Within rev-vdW-DF2, CH2C* + O* -> CHC* + OH* on Ru (0001) (remark: this method missed its lab check) is found to have an activation energy Ea (reference: reactants adsorbed separately) of 1.84 eV.